{"compound": "Ca2NiPdN", "space_group": "P4/mmm, no. 123", "method": "r2SCAN", "incompressibility [GPa]": 87}
{"compound": "Sr4Ag3Ge", "space_group": "Pmm2, no. 25", "method": "r2SCAN", "elastic constant C44 [GPa]": 17.8, "elastic constant C55 [GPa]": 15.8, "elastic constant C66 [GPa]": 19.9}
{"compound": "Rb2Ca(SeO3)2", "space_group": "R-3m, no. 166", "method": "r2SCAN", "r2SCAN band gap without spin-orbit coupling [eV]": 4.93}
{"compound": "Hf4FeBi2", "space_group": "I4/mcm, no. 140", "method": "r2SCAN", "bulk resistivity times mean free path along the axis where the product is largest [×10⁻¹⁶ Ω m²]": 52.6, "transport spin polarization [%]": 19}
{"compound": "NiCo2Se6", "space_group": "C2/m, no. 12", "method": "r2SCAN+rVV10", "bulk resistivity times mean free path along the axis where the product is largest [×10⁻¹⁶ Ω m²]": 56.1}
{"compound": "C16H14O2", "space_group": "P2_1, no. 4", "method": "r2SCAN+rVV10", "incompressibility [GPa]": 12}
{"compound": "Sr2InRhO6", "space_group": "Fm-3m, no. 225", "method": "r2SCAN", "real permittivity ε′ at 633 nm": 3.3, "imaginary relative permittivity (2nk) at 633 nm": 2.6}
{"compound": "CsTl2NbS4", "space_group": "I-42m", "method": "r2SCAN+rVV10", "abs(C_Q) for S [MHz]": 4.04, "S NQR frequency ν_NQR (highest line) [MHz]": 2.28}
{"compound": "Sr2Pd3Bi5", "space_group": "Cmc2_1, no. 36", "method": "r2SCAN+rVV10", "unscreened plasma frequency [eV]": 2.14, "root-mean-square Fermi velocity [×10⁵ m/s]": 3.64, "ρ_0 × λ [×10⁻¹⁶ Ω m²]": 42.7, "minimum plasma energy ħω_p [eV]": 1.56, "Drude plasma energy (maximum over directions) [eV]": 2.54, "resistivity–mean free path product along the best axis [×10⁻¹⁶ Ω m²]": 32.5}
{"compound": "CoPdTeO6", "space_group": "P-31c, no. 163", "method": "r2SCAN+U", "EFG tensor eigenvalue V_zz for Co [×10²¹ V/m²]": 8.46, "EFG asymmetry parameter η at the Co site": 0.00, "abs(C_Q) for Co [MHz]": 85.9, "Co NQR frequency ν_NQR (highest line) [MHz]": 18.4, "EFG tensor eigenvalue V_zz for Te [×10²¹ V/m²]": 5.62, "EFG asymmetry parameter η at the Te site": 0.00}
{"compound": "NbVIr6", "space_group": "P-6m2", "method": "r2SCAN", "remark": "metallic, and in good metals electrons carry most of the heat", "B/G ratio": 1.72, "speed of sound (longitudinal) [km s⁻¹]": 5.68, "shear wave velocity [km s⁻¹]": 3.25, "average elastic wave velocity v_m [km s⁻¹]": 3.61, "Debye temp. [K]": 443, "theoretical minimum κ_L [W/(m·K)]": 1.1}
{"compound": "Na2UTiO6", "space_group": "R3", "method": "r2SCAN", "shortest Ti–O bond length [Å]": 1.92, "shortest U–O bond length [Å]": 2.06, "shortest Na–O bond length [Å]": 2.31}
{"compound": "Ti6P2N", "space_group": "C2/m, no. 12", "method": "r2SCAN", "EFG tensor eigenvalue V_zz for P [×10²¹ V/m²]": 1.89, "EFG asymmetry parameter η at the P site": 0.44, "EFG tensor eigenvalue V_zz for N [×10²¹ V/m²]": 1.21, "EFG asymmetry parameter η at the N site": 0.66, "abs(C_Q) for N [MHz]": 0.599, "N NQR frequency ν_NQR (highest line) [MHz]": 0.547}
{"compound": "Fe15Ir", "space_group": "Pm-3m", "method": "r2SCAN", "d_NN(Fe–Fe) [Å]": 2.46, "shortest Fe–Ir bond length [Å]": 2.53}
{"compound": "AuSc2NpO8", "space_group": "C2/m, no. 12", "method": "r2SCAN", "average volume per atom [Å³ per atom]": 12.9}
{"compound": "Zr6CoCu", "space_group": "I4/mmm, no. 139", "method": "r2SCAN", "color coordinate L*": 81, "CIELAB a*": 3, "color parameter b*": 4, "C*_ab": 5}
{"compound": "Pd6Sn2Ge", "space_group": "P-62m, no. 189", "method": "r2SCAN", "EFG tensor eigenvalue V_zz for Sn [×10²¹ V/m²]": 12.1, "EFG asymmetry parameter η at the Sn site": 0.00, "EFG tensor eigenvalue V_zz for Ge [×10²¹ V/m²]": -0.84, "EFG asymmetry parameter η at the Ge site": 0.00, "abs(C_Q) for Ge [MHz]": 4.00, "Ge NQR frequency ν_NQR (highest line) [MHz]": 0.666}
{"compound": "Ca2Pd3PtSb4", "space_group": "P-4m2", "method": "r2SCAN", "unscreened plasma frequency [eV]": 4.04, "root-mean-square Fermi velocity [×10⁵ m/s]": 6.12, "ρ_0 × λ [×10⁻¹⁶ Ω m²]": 19.6, "minimum plasma energy ħω_p [eV]": 3.39, "Drude plasma energy (maximum over directions) [eV]": 4.32, "resistivity–mean free path product along the best axis [×10⁻¹⁶ Ω m²]": 17.0}
{"compound": "LaHfGe", "space_group": "I4/mmm", "method": "r2SCAN", "reflectivity at 450 nm [%]": 43, "reflectivity at 550 nm [%]": 47, "reflectivity at 633 nm [%]": 47, "reflectivity at 650 nm [%]": 47}
{"compound": "Ni5Pd4Pt", "space_group": "P4/mmm", "method": "r2SCAN", "magnetic moment per atom [μ_B/atom]": 0.61}
{"compound": "VAlGe", "space_group": "P3212", "method": "r2SCAN", "average Bader volume of V [Å^3]": 12.5, "average Bader volume of Al [Å^3]": 10.7, "average Bader volume of Ge [Å^3]": 20.5}
{"compound": "ThBi2", "space_group": "P4/nmm", "method": "r2SCAN+rVV10", "reflectivity at 450 nm [%]": 50, "reflectivity at 550 nm [%]": 49, "reflectivity at 633 nm [%]": 45, "reflectivity at 650 nm [%]": 44}
{"compound": "La8Al", "space_group": "I4/mmm, no. 139", "method": "r2SCAN", "color coordinate L*": 89, "CIELAB a*": -1, "color parameter b*": 0.00, "C*_ab": 1}
{"compound": "Sc2HfRu3", "space_group": "P4/mmm", "method": "r2SCAN", "N(E_F) [per eV per atom]": 0.53}